crystal  symmetry  system  method  result
GeO4Si  Cmmm, #65  [001]–[100] shear strain: +4.5%  vdW-DF-cx  strain energy per atom 11.48 meV per atom; shear stress component 9.149 GPa
Au2HPS4  P1, #1  (001)-plane biaxial strain: +3%  DFT-PBEsol  strain energy per atom 1.889 meV per atom; ⟨σ∥⟩ (tension positive) 0.371 GPa
Al4N3P  Pm, #6  (001)-plane biaxial strain: -1.5%  TPSS  strain energy per atom 5.326 meV per atom; ⟨σ∥⟩ (tension positive) -4.472 GPa
Cd2Rb2S4Sr  C2/m, #12  (001)-plane biaxial strain: +2%, cell clamped out of plane  r2SCAN+D3(BJ)  strain energy per atom 5.244 meV per atom; ⟨σ∥⟩ (tension positive) 1.421 GPa
zinc-blende HgS  -  -0.5% uniaxial deformation along [001]  PET-MAD-S 1.6+D3(BJ) (machine-learned potential)  strain energy per atom 0.036 meV per atom; uniaxial stress (tension positive) -0.082 GPa
AsB4PSb2  I-42m, #121  (001)-plane biaxial strain: -1.5%  TM  strain energy per atom 5.889 meV per atom; ⟨σ∥⟩ (tension positive) -4.257 GPa
Ruddlesden-Popper Ba2SnO4  I4/mmm  +3% uniaxial strain along [100]  rigid-ion Morse (force field)  strain energy per atom 6.636 meV per atom; uniaxial stress (tension positive) 4.187 GPa
Be2C3  Pnnm, #58  +2.4% uniaxial deformation along [010]  DFT-r2SCAN  strain energy per atom 2.997 meV per atom; uniaxial stress (tension positive) 4.796 GPa
δ-GaSe  -  +2% uniaxial deformation along [11-20]  rVV10  strain energy per atom 2.374 meV per atom; uniaxial stress (tension positive) 1.466 GPa
zinc-blende AsB  -  +1.5% uniaxial deformation along [001]  DFT-PBEsol  strain energy per atom 2.329 meV per atom; uniaxial stress (tension positive) 3.711 GPa
MgCd4Te5  R3m  +2.25% uniaxial strain along [1-100]  DFT-PBEsol  strain energy per atom 2.086 meV per atom; uniaxial stress (tension positive) 0.891 GPa
BaCa3Ge8  R32  -4.5% uniaxial strain along [0001], other dimensions held  DFT-PBEsol  strain energy per atom 15.58 meV per atom; uniaxial stress (tension positive) -4.817 GPa
TiCu2Al  Fm-3m  +1.6% biaxial strain in the (001) plane  EAM (force field)  strain energy per atom -0.639 meV per atom; ⟨σ∥⟩ (tension positive) -0.285 GPa
Zr2PdAl3  R-3m  +3% uniaxial strain along [1-100]  PET-OMat-S (machine-learned potential)  strain energy per atom 8.219 meV per atom; uniaxial stress (tension positive) 4.948 GPa
rock-salt SnTe  Fm-3m  +3% uniaxial strain along [110]  DFT-r2SCAN  strain energy per atom 5.035 meV per atom; uniaxial stress (tension positive) 1.667 GPa
Cr2FeS4  C2/m, #12  (001)-plane biaxial strain: -1.6%  SevenNet-0 (machine-learned potential)  strain energy per atom 2.185 meV per atom; ⟨σ∥⟩ (tension positive) -1.681 GPa